Computed values

diplatinum silicide (Pt2Si) (I4/mmm), freestanding 0.81-nm-thick (112)-oriented thin film, 4-atomic-layer film with current flowing along [1-10] at 300 K; PBEsol on rescaled r2SCAN geometries (remark: not checked against measurements); Sharvin conductance per width GSh/W at a Fermi-level offset of -0.2 eV: 6.13 G₀/nm; Sharvin conductance per width GSh/W at a Fermi-level offset of -0.1 eV: 6.17 G₀/nm; Sharvin conductance per width GSh/W at a Fermi-level offset of +0.1 eV: 5.85 G₀/nm; Sharvin conductance per width GSh/W at a Fermi-level offset of +0.2 eV: 6.06 G₀/nm
Ru (P63/mmc), free-standing 0.68 nm thick (11-20) film, 5 atomic layers, with 5 H atoms/nm² adsorbed in an ordered layer on the top face, 300 K, current along [0001]; PBEsol on rescaled r2SCAN geometries (remark: not checked against measurements; functionals differ widely on its moments); Sharvin conductance per width GSh/W at a Fermi-level offset of -0.2 eV: 9.50 G₀/nm; Sharvin conductance per width GSh/W at a Fermi-level offset of -0.1 eV: 10.4 G₀/nm; Sharvin conductance per width GSh/W at a Fermi-level offset of +0.1 eV: 9.90 G₀/nm; Sharvin conductance per width GSh/W at a Fermi-level offset of +0.2 eV: 11.0 G₀/nm
PtAl2 (Fm-3m), free-standing 1.25 nm thick (110) film, 6 atomic layers, 300 K, current along [001]; RPBE on rescaled r2SCAN geometries (remark: not checked against measurements); ballistic conductance divided by width (Gb/W): 12.3 G₀/nm; specific ballistic conductance Gb/A: 0.751 ×10¹⁵ S/m²; ballistic conductance per unit area relative to bulk: 0.836; σ/σ_bulk in the constant relaxation time approximation with τ = τ_bulk: 0.647
Al3Ir (P63/mmc), free-standing 0.85 nm thick (11-20) film, 4 atomic layers, 300 K, current along [1-100]; RPBE on rescaled r2SCAN geometries (remark: not checked against measurements); Sharvin conductance per width GSh/W at a Fermi-level offset of -0.2 eV: 5.41 G₀/nm; Sharvin conductance per width GSh/W at a Fermi-level offset of -0.1 eV: 5.47 G₀/nm; Sharvin conductance per width GSh/W at a Fermi-level offset of +0.1 eV: 4.48 G₀/nm; Sharvin conductance per width GSh/W at a Fermi-level offset of +0.2 eV: 4.89 G₀/nm
Al3Pd2 (P-3m1), freestanding 1.05-nm-thick (11-20)-oriented thin film, 5-atomic-layer film with current flowing along [0001] at 300 K; PBEsol + non-self-consistent spin-orbit coupling on rescaled r2SCAN geometries (remark: not checked against measurements); ballistic conductance divided by width (Gb/W): 6.12 G₀/nm; specific ballistic conductance Gb/A: 0.451 ×10¹⁵ S/m²; ballistic conductance per unit area relative to bulk: 1.00; σ/σ_bulk in the constant relaxation time approximation with τ = τ_bulk: 0.771
ScAl2 (Fd-3m), freestanding 1.96-nm-thick (111)-oriented thin film, 17 atomic layers thick, terminated on each side by Al 1.64 Å above the next Sc plane before relaxation, current in the [1-21] direction at 300 K; RPBE on rescaled r2SCAN geometries (remark: not checked against measurements); ballistic conductance divided by width (Gb/W): 10.4 G₀/nm; specific ballistic conductance Gb/A: 0.406 ×10¹⁵ S/m²; ballistic conductance per unit area relative to bulk: 0.759; σ/σ_bulk in the constant relaxation time approximation with τ = τ_bulk: 0.650
gold (Au) (Fm-3m), freestanding 0.71-nm-thick (111)-oriented thin film, 3 layers of atoms, upper face decorated with ordered oxygen adatoms (6.8 nm⁻²), J ∥ [10-1], T = 300 K; PBEsol on rescaled r2SCAN geometries (remark: not checked against measurements; partly reconstructed from the ideal cut); ballistic conductance divided by width (Gb/W): 4.67 G₀/nm; specific ballistic conductance Gb/A: 0.512 ×10¹⁵ S/m²; ballistic conductance per unit area relative to bulk: 0.558; σ/σ_bulk in the constant relaxation time approximation with τ = τ_bulk: 0.399; ballistic conductance normalized to the clean-film value in the same crystallographic direction: 0.513
zirconium trialuminide (Al3Zr) (I4/mmm), freestanding 5.38-nm-thick (001)-oriented thin film, D0_23, 37-layer slab, both surfaces Al-terminated, cut 2.14 Å above the underlying Al/Zr layer, T = 300 K, transport along [010]; PBEsol + non-self-consistent spin-orbit coupling on rescaled r2SCAN geometries (remark: not checked against measurements); ballistic conductance divided by width (Gb/W): 30.2 G₀/nm; specific ballistic conductance Gb/A: 0.437 ×10¹⁵ S/m²; ballistic conductance per unit area relative to bulk: 0.989; σ/σ_bulk in the constant relaxation time approximation with τ = τ_bulk: 0.931
Al3Ru2 (I4/mmm), freestanding 0.87-nm-thick (110)-oriented thin film, 4-atomic-layer film with current flowing along [1-1-1] at 300 K; PBEsol on rescaled r2SCAN geometries (remark: not checked against measurements); Sharvin conductance per width GSh/W at a Fermi-level offset of -0.2 eV: 5.43 G₀/nm; Sharvin conductance per width GSh/W at a Fermi-level offset of -0.1 eV: 5.17 G₀/nm; Sharvin conductance per width GSh/W at a Fermi-level offset of +0.1 eV: 4.96 G₀/nm; Sharvin conductance per width GSh/W at a Fermi-level offset of +0.2 eV: 4.47 G₀/nm
OsAl (Pm-3m), free-standing 3.15 nm thick (100) film, 21 atomic layers, both faces Al-terminated, 300 K, current along [011]; DFT (r2SCAN) (remark: not checked against measurements); Sharvin conductance per width GSh/W at a Fermi-level offset of -0.2 eV: 51.6 G₀/nm; Sharvin conductance per width GSh/W at a Fermi-level offset of -0.1 eV: 49.4 G₀/nm; Sharvin conductance per width GSh/W at a Fermi-level offset of +0.1 eV: 43.7 G₀/nm; Sharvin conductance per width GSh/W at a Fermi-level offset of +0.2 eV: 38.3 G₀/nm
hafnium(III) nitride (HfN) (Fm-3m), freestanding 0.65-nm-thick (111)-oriented thin film, 5-atomic-layer slab, Hf termination on both surfaces, 300 K, current ∥ [10-1]; PBEsol on rescaled r2SCAN geometries (remark: not checked against measurements); ballistic conductance divided by width (Gb/W): 7.83 G₀/nm; specific ballistic conductance Gb/A: 0.937 ×10¹⁵ S/m²; ballistic conductance per unit area relative to bulk: 0.800; σ/σ_bulk in the constant relaxation time approximation with τ = τ_bulk: 0.272; majority-spin fraction of the ballistic conductance: 59 %
Al3Os2 (I4/mmm), freestanding 1.32-nm-thick (110)-oriented thin film, 6-atomic-layer film with current flowing along [1-1-1] at 300 K; PBEsol on rescaled r2SCAN geometries (remark: not checked against measurements); Sharvin conductance per width GSh/W at a Fermi-level offset of -0.2 eV: 8.28 G₀/nm; Sharvin conductance per width GSh/W at a Fermi-level offset of -0.1 eV: 8.69 G₀/nm; Sharvin conductance per width GSh/W at a Fermi-level offset of +0.1 eV: 5.68 G₀/nm; Sharvin conductance per width GSh/W at a Fermi-level offset of +0.2 eV: 5.47 G₀/nm
triniobium aluminide (Nb3Al) (Pm-3n), freestanding 0.72-nm-thick (100)-oriented thin film, 5 atomic planes, top and bottom surfaces both Al/Nb-terminated, 300 K, in-plane transport along the more conductive <100> direction; PBEsol on rescaled r2SCAN geometries (remark: not checked against measurements; functionals differ widely on its moments); Sharvin conductance per width GSh/W at a Fermi-level offset of -0.2 eV: 7.44 G₀/nm; Sharvin conductance per width GSh/W at a Fermi-level offset of -0.1 eV: 7.26 G₀/nm; Sharvin conductance per width GSh/W at a Fermi-level offset of +0.1 eV: 3.71 G₀/nm; Sharvin conductance per width GSh/W at a Fermi-level offset of +0.2 eV: 3.20 G₀/nm
tungsten silicide (WSi2) (I4/mmm), freestanding 1.14-nm-thick (110)-oriented thin film, 5 layers of atoms, upper face decorated with ordered oxygen adatoms (5.6 nm⁻²), J ∥ [1-10], T = 300 K; PBEsol on rescaled r2SCAN geometries (remark: not checked against measurements); Sharvin conductance per width GSh/W at a Fermi-level offset of -0.2 eV: 5.96 G₀/nm; Sharvin conductance per width GSh/W at a Fermi-level offset of -0.1 eV: 6.02 G₀/nm; Sharvin conductance per width GSh/W at a Fermi-level offset of +0.1 eV: 5.45 G₀/nm; Sharvin conductance per width GSh/W at a Fermi-level offset of +0.2 eV: 5.01 G₀/nm
tantalum(III) nitride (TaN) (P-6m2), freestanding 1.3-nm-thick (0001)-oriented thin film, 9 atomic layers thick, Ta-terminated top and bottom, top side covered with 6.7 ordered Cl adatoms per nm², current in the [11-20] direction at 300 K; RPBE on rescaled r2SCAN geometries (remark: not checked against measurements; a slightly lower magnetic state may exist; the adsorbed atoms are so close that they probably repel and overlap); Sharvin conductance per width GSh/W at a Fermi-level offset of -0.2 eV: 7.02 G₀/nm; Sharvin conductance per width GSh/W at a Fermi-level offset of -0.1 eV: 6.09 G₀/nm; Sharvin conductance per width GSh/W at a Fermi-level offset of +0.1 eV: 3.77 G₀/nm; Sharvin conductance per width GSh/W at a Fermi-level offset of +0.2 eV: 3.24 G₀/nm
TaC (Fm-3m), free-standing 0.47 nm thick (110) film, 3 atomic layers, 300 K, current along [001]; DFT (r2SCAN) (remark: not checked against measurements; magnetic here, unlike the bulk, perhaps spuriously); ballistic conductance divided by width (Gb/W): 3.60 G₀/nm; specific ballistic conductance Gb/A: 0.589 ×10¹⁵ S/m²; ballistic conductance per unit area relative to bulk: 0.626; σ/σ_bulk in the constant relaxation time approximation with τ = τ_bulk: 0.292; majority-spin fraction of the ballistic conductance: 47 %
nickel monosilicide (NiSi) (Pnma), freestanding 0.67-nm-thick (010)-oriented thin film, 4 layers of atoms, upper face decorated with ordered chlorine adatoms (3.5 nm⁻²), J ∥ [100], T = 300 K; DFT (r2SCAN) (remark: not checked against measurements); Sharvin conductance per width GSh/W at a Fermi-level offset of -0.2 eV: 3.47 G₀/nm; Sharvin conductance per width GSh/W at a Fermi-level offset of -0.1 eV: 3.80 G₀/nm; Sharvin conductance per width GSh/W at a Fermi-level offset of +0.1 eV: 4.68 G₀/nm; Sharvin conductance per width GSh/W at a Fermi-level offset of +0.2 eV: 5.25 G₀/nm
Al3Hf (I4/mmm), free-standing 1.16 nm thick (101) film, D022 structure, 13 atomic layers, both faces Al-terminated and cut 0.90 Å above the next Al layer, 300 K, current along [010]; PBEsol + non-self-consistent spin-orbit coupling on rescaled r2SCAN geometries (remark: not checked against measurements; partly reconstructed from the ideal cut); Sharvin conductance per width GSh/W at a Fermi-level offset of -0.2 eV: 6.68 G₀/nm; Sharvin conductance per width GSh/W at a Fermi-level offset of -0.1 eV: 6.28 G₀/nm; Sharvin conductance per width GSh/W at a Fermi-level offset of +0.1 eV: 4.94 G₀/nm; Sharvin conductance per width GSh/W at a Fermi-level offset of +0.2 eV: 4.76 G₀/nm
MoP (P-6m2), free-standing 3.02 nm thick (0001) film, 19 atomic layers, both faces Mo-terminated, with 5.5 N atoms/nm² adsorbed in an ordered layer on the top face, 300 K, current along [1-100]; RPBE on rescaled r2SCAN geometries (remark: not checked against measurements); Sharvin conductance per width GSh/W at a Fermi-level offset of -0.2 eV: 20.1 G₀/nm; Sharvin conductance per width GSh/W at a Fermi-level offset of -0.1 eV: 20.1 G₀/nm; Sharvin conductance per width GSh/W at a Fermi-level offset of +0.1 eV: 19.3 G₀/nm; Sharvin conductance per width GSh/W at a Fermi-level offset of +0.2 eV: 18.5 G₀/nm
trimolybdenum silicide (Mo3Si) (Pm-3n), freestanding 0.74-nm-thick (111)-oriented thin film, 11-atomic-layer slab, Si termination on both surfaces, 300 K, current ∥ [10-1]; DFT (r2SCAN) (remark: not checked against measurements); Sharvin conductance per width GSh/W at a Fermi-level offset of -0.2 eV: 3.79 G₀/nm; Sharvin conductance per width GSh/W at a Fermi-level offset of -0.1 eV: 3.24 G₀/nm; Sharvin conductance per width GSh/W at a Fermi-level offset of +0.1 eV: 2.01 G₀/nm; Sharvin conductance per width GSh/W at a Fermi-level offset of +0.2 eV: 1.91 G₀/nm
zirconium(III) nitride (ZrN) (Fm-3m), freestanding 3.04-nm-thick (111)-oriented thin film, 23-atomic-layer slab, Zr termination on both surfaces, 300 K, current ∥ [1-21]; DFT (r2SCAN) (remark: not checked against measurements; magnetic here, unlike the bulk, perhaps spuriously; functionals differ widely on its moments); Sharvin conductance per width GSh/W at a Fermi-level offset of -0.2 eV: 20.0 G₀/nm; Sharvin conductance per width GSh/W at a Fermi-level offset of -0.1 eV: 21.9 G₀/nm; Sharvin conductance per width GSh/W at a Fermi-level offset of +0.1 eV: 24.0 G₀/nm; Sharvin conductance per width GSh/W at a Fermi-level offset of +0.2 eV: 25.7 G₀/nm
titanium (Ti) (P63/mmc), freestanding 2.9-nm-thick (10-11)-oriented thin film, 26-atomic-layer slab, Ti termination on both sides, each cut 0.37 Å above the adjacent layer, 300 K, current ∥ [11-2-3]; RPBE on rescaled r2SCAN geometries (remark: not checked against measurements; functionals differ widely on its moments); Sharvin conductance per width GSh/W at a Fermi-level offset of -0.2 eV: 13.4 G₀/nm; Sharvin conductance per width GSh/W at a Fermi-level offset of -0.1 eV: 15.0 G₀/nm; Sharvin conductance per width GSh/W at a Fermi-level offset of +0.1 eV: 19.0 G₀/nm; Sharvin conductance per width GSh/W at a Fermi-level offset of +0.2 eV: 18.9 G₀/nm
NbSi2 (P6222), free-standing 0.79 nm thick (10-10) film, 11 atomic layers, both faces Si-terminated and cut 0.66 Å above the next Si layer, 300 K, current along [1-210]; PBEsol + non-self-consistent spin-orbit coupling on rescaled r2SCAN geometries (remark: not checked against measurements); ballistic conductance divided by width (Gb/W): 2.35 G₀/nm; specific ballistic conductance Gb/A: 0.233 ×10¹⁵ S/m²; ballistic conductance per unit area relative to bulk: 0.646; σ/σ_bulk in the constant relaxation time approximation with τ = τ_bulk: 0.420
titanium disilicide (TiSi2) (Fddd), freestanding 0.87-nm-thick (111)-oriented thin film, a<b<c axis convention, 14 atomic layers, both sides ending in Si with the cut 0.28 Å above the next Si layer, ordered layer of adsorbed N (4.4 atoms/nm²) on the top surface, evaluated at 300 K for current along [1-10]; PBEsol on rescaled r2SCAN geometries (remark: not checked against measurements); Sharvin conductance per width GSh/W at a Fermi-level offset of -0.2 eV: 4.94 G₀/nm; Sharvin conductance per width GSh/W at a Fermi-level offset of -0.1 eV: 4.66 G₀/nm; Sharvin conductance per width GSh/W at a Fermi-level offset of +0.1 eV: 4.58 G₀/nm; Sharvin conductance per width GSh/W at a Fermi-level offset of +0.2 eV: 4.11 G₀/nm